Simulation summary

crystal, symmetry, case, functional, remark, result, measured
GaIn3O6, R3, -, LDA, -, computed E_g 1.34 eV, -
Ga2Ni9Nb, P4/mmm, -, PET-OMat-S (machine-learned potential), -, isotropic shear modulus μ (Hill approximation) 89.65 GPa; Young's modulus (Voigt–Reuss–Hill average) 232.4 GPa; elastic stiffness coefficient c11 274.5 GPa; elastic stiffness coefficient c12 146.2 GPa; elastic stiffness coefficient c13 151.8 GPa; elastic stiffness coefficient c33 260.8 GPa, -
Tl2Ga2Se3Te, P3m1, -, r2SCAN+D3(BJ), -, formation enthalpy -0.36 eV atom⁻¹, -
Co3SrO4, Pm-3m, -, LDA+U, -, computed E_g 0.00 eV, -
ZrTi3N4, Pm-3m, -1% uniaxial strain along [001], GFN1-xTB (tight binding), -, atomic volume 9.4 Å³ per atom, -
CrMoO6, Amm2, +2.4% biaxial strain in the (001) plane, PBEsol, -, hole effective mass m_h* harmonically averaged over directions 1.534 m_0; ΔE vs. the undeformed cell 8.533 meV per atom; mean in-plane stress σ_∥ (positive = tensile) 4.416 GPa, -
In3AlN4, Pm-3m, -, PBE, -, isotropic shear modulus μ (Hill approximation) 108.2 GPa; Young's modulus (Voigt–Reuss–Hill average) 269.2 GPa; elastic stiffness coefficient c11 274.1 GPa; elastic stiffness coefficient c12 126.3 GPa; elastic stiffness coefficient c44 139.6 GPa, -
InBPSb, R3m, at 3 GPa, PBE, -, hole effective mass m_h* harmonically averaged over directions 0.176 m_0, -
BiAuO2, P3m1, -, PBE+D3(BJ), -, atomic volume 17.8 Å³ per atom, -
Mg3Hg, Pm-3m, on the lattice of Mg3In, PBEsol, -, K_0 34 GPa, -
Al3P2As, P-3m1, -, LDA, -, computed E_g 0.00 eV, -
CrKRbO3, Cmce, -, PBE+U, -, net magnetic moment μ 0.00 μ_B/atom, -
InVAs2I2, Cm, -, vdW-DF-cx, doubtful, density of states N(E) averaged over approximately E_F ± 0.2 eV 0.387 states/eV per atom; degree of spin polarisation around E_F 19.74 %, -
TiSiO4, F-43m, -, B3LYP, -, computed E_g 5.92 eV, -
Ga2SeS, -, 2D form, PBE0@PBE, doubtful, E_vac − E_CBM 3.13 eV, -
Hf5SiN8, F-43m, -, SCAN, -, electron effective mass m* 0.30 m_0, -
Co2Nb3Si, Fd-3m, -, PBE, -, unit-cell edge length a 11.19 Å, a = 11.196 Å (eta (unfilled Ti2Ni type))
ScY, P-6m2, +0.75% uniaxial strain along [0001], PBEsol, -, strain averaged over the two transverse directions -0.156 %, -
Sn3V2S8Se2, P3m1, -, r²SCAN, -, density of states N(E) averaged over approximately E_F ± 0.4 eV 0.406 states/eV per atom; degree of spin polarisation around E_F 76.47 %; largest on-site spin moment 1.416 μB, -
B6AlSb7, Cm, +1.2% uniaxial strain along [100], LDA, -, "computed direct gap E_g,dir 0.427 eV", -
GeSi3O8, C2/m, +0.75% biaxial strain in the (100) plane, SevenNet-l3i5 (machine-learned potential), -, atomic volume 8.5 Å³ per atom, -
CuLi2As, Fm-3m, -, PW91, doubtful: the cell is unstable against strain in DFT, elastic stiffness coefficient c11 36.14 GPa; elastic stiffness coefficient c12 61.84 GPa; elastic stiffness coefficient c44 59.43 GPa, -
AlBiSc2O6, R3, -, PBE, -, computed E_g 2.94 eV, -
IrCdSr3O6, R-3c, -0.8% biaxial strain in the (0001) plane, LDA, -, largest on-site spin moment 0.267 μB; ΔE vs. the undeformed cell 1.298 meV per atom; mean in-plane stress σ_∥ (positive = tensile) -1.892 GPa, -